Calculated properties

Crystal, Case, Method, Remark, Result
C impurity at the fcc Rh Σ9 (221)[1-10] symmetric tilt GB, "interstitial, 4.62 solute atoms/nm²", LAK + Landauer transport, the same calculation in r2SCAN missed its lab check on pure metals' clean boundaries; may not be converged, segregation-induced change in GB specific resistance 0.123 fΩ m²; areal resistance 0.520 fΩ m²; R̄ 54.2 %; Landauer–Büttiker conductance per unit area 1.042 ×10¹⁵ S/m²
O at the Σ7 (21-30)[0001] symmetric tilt grain boundary in hcp Ru, "interstitial, 1.64 solute atoms per nm²", PBEsol + Landauer transport, the same calculation in r2SCAN missed its lab check on pure metals' clean boundaries, segregation-induced change in GB specific resistance 0.129 fΩ m²; areal resistance 0.709 fΩ m²; R̄ 50.8 %; Landauer–Büttiker conductance per unit area 0.7173 ×10¹⁵ S/m²
C interstitial at the asymmetric Σ75 (3 -4 0)/(2 -11 10) grain boundary in bcc Mo (52.2°), "site ranked 42 of 140 by stability with a machine-learned interatomic potential (1 = most stable), 0.67 solute atoms/nm²", PBEsol + Landauer transport, the same calculation in r2SCAN missed its lab check on pure metals' clean boundaries, segregation-induced change in GB specific resistance 0.025 fΩ m²; areal resistance 0.932 fΩ m²; mean probability of electron backscattering into the (3 -4 0) grain for incidence from that grain 53.5 %; mean probability of electron backscattering into the (2 -11 10) grain for incidence from that grain 52.8 %; Landauer–Büttiker conductance per unit area 0.5701 ×10¹⁵ S/m²
bcc W Σ7(321)[-111] symmetric tilt GB with C solute, "interstitial, 1.06 solute atoms/nm²", PBEsol+SOC + Landauer transport, the same calculation in r2SCAN missed its lab check on pure metals' clean boundaries; may not be converged, segregation-induced change in GB specific resistance 0.020 fΩ m²; areal resistance 1.30 fΩ m²; R̄ 50.3 %; Landauer–Büttiker conductance per unit area 0.3860 ×10¹⁵ S/m²
RuAl (CsCl prototype) with Al replaced by Mo at the Σ5 [001](310) STGB, 3.55 solute atoms/nm², r2SCAN + Landauer transport, this method missed its lab check on pure metals' clean boundaries; the solute hardly binds there; the solute's site lies off the boundary plane; may not be converged, segregation-induced change in GB specific resistance 0.15 fΩ m²; areal resistance 2.55 fΩ m²; R̄ 76.9 %; Landauer–Büttiker conductance per unit area 0.3019 ×10¹⁵ S/m²
interstitial C at the (131) twin boundary in C54 TiSi2, "1.37 solute atoms per nm², with a the shortest axis and c the longest", r2SCAN + Landauer transport, this method missed its lab check on pure metals' clean boundaries; may not be converged, segregation-induced change in GB specific resistance -0.24 fΩ m²; areal resistance 1.70 fΩ m²; R̄ 51.4 %; Landauer–Büttiker conductance per unit area 0.3029 ×10¹⁵ S/m²
Al solute at the fcc Ir Σ3 (111)[1-10] STGB (coherent twin), "dopant on Ir site, 5.21 dopant atoms/nm²", LAK + Landauer transport, the same calculation in r2SCAN missed its lab check on pure metals' clean boundaries; may not be converged, segregation-induced change in GB specific resistance 0.596 fΩ m²; areal resistance 0.696 fΩ m²; R̄ 56.4 %; Landauer–Büttiker conductance per unit area 0.8109 ×10¹⁵ S/m²
CsCl-type NiAl Σ3 (111)[1-10] symmetric tilt boundary with Cl replacing Al, 7.04 solute atoms/nm², r2SCAN + Landauer transport, this method missed its lab check on pure metals' clean boundaries; the solute changed the boundary's structure; the solute may have parted the grains; may not be converged, segregation-induced change in GB specific resistance 5.34 fΩ m²; areal resistance 6.04 fΩ m²; R̄ 86.7 %; Landauer–Büttiker conductance per unit area 0.1436 ×10¹⁵ S/m²
Si-decorated Σ13 [001](320) symmetrical tilt boundary in fcc copper, "dopant on Cu site, 1.45 dopant atoms/nm²", PBEsol + Landauer transport, the same calculation in r2SCAN missed its lab check on pure metals' clean boundaries; may not be converged, segregation-induced change in GB specific resistance 0.067 fΩ m²; areal resistance 0.183 fΩ m²; R̄ 17.6 %; Landauer–Büttiker conductance per unit area 0.9619 ×10¹⁵ S/m²
titanium substituted on the Cu sublattice at the symmetric (101)[010] tilt grain boundary in θ-CuAl2, 1.08 solute atoms/nm², LAK + Landauer transport, the same calculation in r2SCAN missed its lab check on pure metals' clean boundaries; a lower structure of the clean boundary exists; may not be converged, segregation-induced change in GB specific resistance 0.202 fΩ m²; areal resistance 0.879 fΩ m²; R̄ 45.7 %; Landauer–Büttiker conductance per unit area 0.5200 ×10¹⁵ S/m²
interstitial N at the (112)[1-10] symmetric tilt grain boundary in C11b MoSi2, 1.22 solute atoms/nm², LAK + Landauer transport, "the same calculation in r2SCAN missed its lab check on pure metals' clean boundaries; may not be converged; sensitive to the cell, as the crystal has few channels", segregation-induced change in GB specific resistance 22.5 fΩ m²; areal resistance 38.9 fΩ m²; R̄ 81.9 %; Landauer–Büttiker conductance per unit area 0.02107 ×10¹⁵ S/m²
Cl substituting for Sc at the Σ3 (112)[1-10] symmetric tilt grain boundary in L12 Al3Sc, 1.22 solute atoms/nm², LAK + Landauer transport, the same calculation in r2SCAN missed its lab check on pure metals' clean boundaries; may not be converged, segregation-induced change in GB specific resistance 0.16 fΩ m²; areal resistance 1.94 fΩ m²; R̄ 52.1 %; Landauer–Büttiker conductance per unit area 0.2687 ×10¹⁵ S/m²